First-principles data

crystal, case, functional, remark, result
"substrate-free ZrO₂ film 2 cation layers thick, cut parallel to the (010) plane of the non-polar Pbcn crystal", "pristine surface, indexed using lattice parameters 5.0, 5.6 and 5.2 Å", r²SCAN+rVV10, "not checked against measurements; the Pbcn crystal isn't quite a minimum; the film left that phase as it relaxed, and what it became depends on the search", "mean cation q_Bader (cation layer 1 from the surface, two-face average) 2.60 e"
Pca2_1 HfO₂ (111) slab in vacuum (5 cation layers), "spontaneous polarization along c, positive termination takes up 2 OH⁻ and negative termination 2 H⁺, both per 45 Å²", r²SCAN+rVV10, not checked against measurements, average cation Bader charge in cation layer 1 (counted from the positive polar surface) 2.63 e; average cation Bader charge in cation layer 2 (counted from the positive polar surface) 2.66 e; average cation Bader charge in cation layer 3 (counted from the positive polar surface) 2.66 e; average cation Bader charge in cation layer 4 (counted from the positive polar surface) 2.66 e; average cation Bader charge in cation layer 5 (counted from the positive polar surface) 2.63 e